{"formula": "C1 Ge6", "sg": "R3m, no. 160", "case": "neutral vacant Ge site (Va_Ge) (site 2 of 12), supercell of 42 atoms, under carbon-rich conditions", "xc": "r2SCAN", "formation energy [eV]": 2.47}
{"formula": "ordered Hg0.4Zn0.6Se0.2Te0.8(11-20)", "sg": "R3m, no. 160", "case": "6.5 Å thick", "xc": "PBEsol", "ionization energy [eV]": 5.18}
{"formula": "VW3O8", "sg": "Immm", "xc": "HSE06", "theoretical band gap [eV]": 0.00}
{"formula": "ZrFe4Si2", "sg": "P42/mnm", "case": "(001) surface, 9.2 Å film", "xc": "HSE06", "theoretical band gap [eV]": 0.00}
{"formula": "Al2 Cu1 O4", "sg": "I4_1/amd, no. 141", "case": "substitutional Mn impurity at the Cu site (Mn_Cu), 1 in every 4 substituted", "xc": "PBEsol+DMFT", "largest lasting moment of a d shell in the paramagnet [μB]": 4.743, "largest instantaneous moment of a d shell [μB]": 4.767}
{"formula": "Ge1 Si5(001)", "sg": "P2/c, no. 13", "case": "16.4 Å film with H-terminated surfaces", "xc": "PBEsol", "remark": "doubtful: the cell's symmetry or starting geometry may have kept it from a lower structure", "distance between the film's outermost nuclei other than H [Å]": 15.04, "shortest distance between two atoms other than H [Å]": 2.326}
{"formula": "Se4 Te1 V1", "sg": "C2/m, no. 12", "case": "2D sheet, 1-layer", "xc": "LDA", "work function [eV]": 5.57}
{"formula": "Al1 Fe2(110)", "sg": "I4/mmm, no. 139", "case": "10.1 Å thick", "xc": "r2SCAN", "density of states within about 0.2 eV of the Fermi level [states/eV per atom]": 0.589, "spin polarisation near the Fermi level [%]": -31.19, "largest spin moment on one atom [μB]": 2.795}
{"formula": "F1 Fe1 O3 Sr2", "sg": "I4mm, no. 107", "case": "neutral vacant F site (Va_F), supercell of 28 atoms", "xc": "r²SCAN+rVV10", "net spin moment of the cell [μB]": 1, "largest spin moment on one atom [μB]": 3.795}
{"formula": "F4 Fr5 H1", "sg": "I4/m, no. 87", "xc": "PBEsol", "elastic constant C13 [GPa]": 10.12, "elastic constant C33 [GPa]": 40.84, "elastic constant C44 [GPa]": 6.78, "Poisson's ratio (Hill average)": 0.299, "longitudinal speed of sound in a polycrystal [km/s]": 2.204, "transverse speed of sound in a polycrystal [km/s]": 1.180}
{"formula": "Ta7Mo", "sg": "P-1", "case": "Hf substituting for Ta (next to 4 Mo and 4 Ta), 1 in 28", "xc": "PBEsol", "substitution energy [eV]": 0.29}
{"formula": "Au4 Ga3 La2 Sb1", "sg": "P-4m2, no. 115", "case": "neutral vacant Ga site (Va_Ga) (5-fold site), supercell of 30 atoms", "xc": "vdW-DF2", "density of states within about 0.4 eV of the Fermi level [states/eV per atom]": 0.534}
{"formula": "Al3 Au1 Ir2 Zr3(10-10)", "sg": "P-62m, no. 189", "case": "18.9 Å thick", "xc": "vdW-DF-cx", "remark": "doubtful: it includes the strain energy of another functional's geometry", "surface energy [J/m²]": 2.49}
{"formula": "Ca2AgN", "sg": "Cmcm", "xc": "r2SCAN", "formation energy [eV per atom]": -0.71}
{"formula": "Cu2 Mg4 Y1(10-11)", "sg": "R-3m, no. 166", "case": "8.1 Å thick", "xc": "PBEsol", "surface energy [J/m²]": 0.99}
{"formula": "Ba4 Hf1 O12 Ru2 Sn1", "sg": "R-3m, no. 166", "xc": "MACE-MPA-0 (machine-learned potential)", "volume [Å³ per atom]": 15.0}
{"formula": "rock-salt NpS(001)", "case": "5.4 Å thick", "xc": "PBEsol", "surface energy [J/m²]": 1.08}
{"formula": "C4 Nb1 Si1 Ti2(11-20)", "sg": "P3m1, no. 156", "case": "6.5 Å thick", "xc": "HSE06", "work function [eV]": 3.50}
{"formula": "ordered Ga0.4Al0.6N", "sg": "I-4m2, no. 119", "case": "substitutional Pb impurity at the Al site (Pb_Al) (site 1 of 2), 1 in every 15 substituted", "xc": "r2SCAN", "net spin moment of the cell [μB]": 1, "largest spin moment on one atom [μB]": 0.171}
{"formula": "ordered BiSbS1.5Se1.5", "case": "substitutional Sn impurity at the Sb site (Sn_Sb) (6-fold site) in a sheet, 1 in every 12 substituted", "xc": "r2SCAN", "net spin moment of the cell [μB]": 1, "largest spin moment on one atom [μB]": 0.214}
{"formula": "Rh4Zn3Sb", "sg": "I4/mmm", "case": "Cd substituting for Sb, 1 in 4", "xc": "PBEsol", "density of states within about 0.4 eV of the Fermi level [states/eV per atom]": 0.329}
{"formula": "Ca3InN3", "sg": "P63/m", "case": "(0001) surface, 5.0 Å film", "xc": "LDA", "electron affinity [eV]": 3.35}
{"formula": "Ni2 Ru1 W1", "sg": "P4/mmm, no. 123", "xc": "r2SCAN", "volume [Å³ per atom]": 12.5}
{"formula": "Ca1 Pd4 Sb3 Sr2", "sg": "P-4m2, no. 115", "case": "neutral vacant Pd site (Va_Pd) (site 2 of 3), supercell of 30 atoms", "xc": "r2SCAN", "mean outward shift of the defect site's first shell of neighbours [Å]": -0.029, "largest shift of a host atom [Å]": 0.066}
{"formula": "As2 Ba1 Cu6", "sg": "P4/mmm, no. 123", "case": "substitutional P impurity at the As site (P_As), 1 in every 8 substituted", "xc": "r2SCAN", "lattice constant a [Å]": 4.149, "lattice constant c [Å]": 8.782, "mean distance from the doped site to its 5 nearest neighbours [Å]": 2.344, "change in volume per atom [%]": -0.678}
{"formula": "ordered BaMg2In0.5Ga1.5", "sg": "P-4m2, no. 115", "case": "substitutional Li impurity at the Mg site (Li_Mg) (site 2 of 3), 1 in every 16 substituted", "xc": "PBEsol", "substitution energy [eV]": 0.40}
{"formula": "Hf2 Te3", "sg": "R-3, no. 148", "case": "neutral vacant Hf site (Va_Hf) (7-fold site), supercell of 30 atoms, under tellurium-rich conditions", "xc": "HSE06", "remark": "doubtful: it includes the strain energy of another functional's geometry", "formation energy [eV]": -1.13}
{"formula": "Bi2Se3", "sg": "R-3c", "case": "(0001) surface, 6.5 Å film", "xc": "HSEsol", "ionization energy [eV]": 5.30}
{"formula": "Mn1 Nb1 Pt14", "sg": "P4/mmm, no. 123", "case": "neutral vacant Pt site (Va_Pt) (site 3 of 5), supercell of 32 atoms", "xc": "HSE06", "density of states within about 0.4 eV of the Fermi level [states/eV per atom]": 0.643, "spin polarisation near the Fermi level [%]": -20.28, "largest spin moment on one atom [μB]": 4.376}
{"formula": "Pt3 Rh1 Si4 Zr2", "sg": "P-4m2, no. 115", "xc": "HSE06", "density of states within about 0.4 eV of the Fermi level [states/eV per atom]": 0.163}
{"formula": "hR24-WB3", "sg": "R-3m", "xc": "SG4", "density of states within about 0.4 eV of the Fermi level [states/eV per atom]": 0.104}
{"formula": "FeCoPt5Ni3", "sg": "Cm", "xc": "EAM (force field)", "bulk modulus [GPa]": 217}